DFT results

DFT (PBEsol) run on PdAu7 (Fm-3m, no. 225) finished: density of states within about 0.4 eV of the Fermi level = 0.304 states/eV per atom
r2SCAN+SOC run on HfTiWGe6 (P2, no. 3), neutral hafnium monovacancy (V_Hf), vs. pure elements, 36 atoms/cell (remark: doubtful: it includes the strain energy of another functional's geometry) finished: formation energy = 3.18 eV
DFT (r2SCAN) run on Mn4CoAl5 (P4/mmm, no. 123), (110) surface plane, 5.8 Å thick finished: work function = 4.66 eV
DFT (r2SCAN) run on Cr2Al3 (P4132, no. 213), (110) surface plane, 9.1 Å thick finished: mean distance to the nearest neighbour = 2.393 Å, distance between the film's outermost nuclei = 8.254 Å, shortest distance between two atoms = 1.754 Å
DFT (PBEsol) run on TiV3Ru8Ni4 (I4/mmm) finished: computed band gap = 0.00 eV
HSE12s run on Ca2Pt2Sn (C2/m) finished: density of states within about 0.4 eV of the Fermi level = 0.358 states/eV per atom
DFT (PBEsol) run on MgZrSi2O7 (C2, no. 5) finished: computed widest gap near the Fermi level = 4.542 eV, computed gap between filled and empty levels = 4.542 eV
hybrid DFT (HSE06) run on Cd5Zn5S8Te2 (P1, no. 1), antimony replacing cadmium (Sb_Cd) (site 5 of 5), 1 out of 10 finished: computed gap between filled and empty levels = 0.954 eV, net spin moment of the cell = 1 μB, largest spin moment on one atom = 0.316 μB
PET-OMat-S (machine-learned potential) run on BaMo2O6 (P-31m, no. 162) finished: volume = 16.0 Å³ per atom
DFT-LDA run on Sr2AgGa3Ge4 (P-4m2), neutral Ga interstitial, 30-atom cell finished: density of states within about 0.4 eV of the Fermi level = 0.306 states/eV per atom
hybrid DFT (HSE06) run on mercury polonide (P3121, no. 152), (10-10) surface plane, 13.3 Å thick finished: electron affinity = 4.08 eV
DFT (PBEsol) run on Ti2RuFe2IrZn2 (P-4m2, no. 115) finished: volume = 13.0 Å³ per atom
DFT (r2SCAN) run on Ti6CoGa2 (P-62m), neutral Ti vacancy (13-fold site), 27-atom cell finished: density of states within about 0.4 eV of the Fermi level = 1.011 states/eV per atom
DFT (r2SCAN) run on In3PAs2 (P-3m1, no. 164), (10-10) surface plane, 10.2 Å thick finished: mean distance to the nearest neighbour = 2.668 Å, distance between the film's outermost nuclei = 9.085 Å, shortest distance between two atoms = 2.608 Å
hybrid DFT (HSE06) run on Ba2PtAuAl4, (010) film, thickness: approx. 8 Å, indexing: ordered cell (remark: doubtful: this k-mesh is coarse for a metal) finished: work function = 3.77 eV
r2SCAN+D3(BJ)-ATM+SOC run on HfPdAgAl (F-43m, no. 216), (110) surface plane, 11.4 Å thick (remark: doubtful: it includes the strain energy of another functional's geometry) finished: surface energy = 1.71 J/m²
hybrid DFT (HSE06) run on Cs2RuO2Cl4 (I4/mmm, no. 139), (100) surface plane, 10.9 Å thick finished: computed smallest direct gap = 2.844 eV
vdW-DF-C09 run on Pd8In (I4/mmm, no. 139) finished: density of states within about 0.4 eV of the Fermi level = 1.143 states/eV per atom
DFT (r2SCAN) run on Fe5Rh (C2/m, no. 12), (100) surface plane, 8.6 Å thick finished: work function = 3.69 eV
hybrid DFT (HSE06) run on HgZn2SeTe2 (Pm), Cd substituting for Zn (site 4 of 4), 25% Cd finished: computed widest gap near the Fermi level = 0.892 eV, computed gap between filled and empty levels = 0.892 eV
HSE03 run on Pt3Ni (R-3m, no. 166), (11-20) surface plane, 8.2 Å thick finished: computed band gap = 0.00 eV
DFT (PBEsol) run on Mg8LaAg4 (I4/mmm, no. 139), neutral magnesium monovacancy (V_Mg) (14-fold site), vs. pure elements, 52 atoms/cell finished: formation energy = 1.24 eV
DFT (PBEsol) run on Rh3BSn (P4/mbm, no. 127) finished: volume = 13.7 Å³ per atom
r2SCAN+rVV10 run on Y2O2BrI (P4mm), neutral Br vacancy, 48-atom cell finished: computed widest gap near the Fermi level = 2.465 eV, computed gap between filled and empty levels = 0.824 eV
PET-OMat-S (machine-learned potential) run on Bi2TeSe3Cl8 (P1, no. 1) (remark: doubtful: it includes the strain energy of another functional's geometry) finished: energy of mixing from BiTe2Cl4 and BiSe2Cl4 in the P-1 structure = -10.07 meV/atom
hybrid DFT (HSE06) run on AgMnSe2 (P-3m1, no. 164), (10-10) surface plane, 9.8 Å thick finished: largest spin moment on one atom = 4.481 μB
rev-vdW-DF2 run on Ag2ZnSiTe4 (I-42m), B substituting for Si, 1 in 5 (remark: doubtful) finished: substitution energy = 1.06 eV
DFT (r2SCAN) run on In2Al4P3As3 (P3m1, no. 156), germanium replacing indium (Ge_In) (next to 3 As and 1 P), 1 out of 8 finished: lattice constant a = 4.018 Å, lattice constant c = 19.96 Å, mean distance from the doped site to its 4 nearest neighbours = 2.489 Å, change in volume per atom = -0.561 %
PET-OMAD-S (machine-learned potential) run on Mg2IrSi2 (P4/mbm, no. 127), neutral iridium monovacancy (V_Ir), vs. pure elements, 40 atoms/cell finished: formation energy = 3.60 eV
MS0 run on SrPbSe2 (R-3m), (11-20) surface, 8.7 Å film (remark: doubtful: it includes the strain energy of another functional's geometry) finished: surface energy = 0.48 J/m²
hybrid DFT (HSE06) run on Zn3SSe2 (Cm, no. 8), arsenic replacing selenium (As_Se) (site 1 of 4), 1 out of 12 finished: substitution energy = 2.63 eV
rev-vdW-DF2 run on Li2CuSn2 (I41/amd), (101) surface, 8.6 Å film finished: work function = 3.83 eV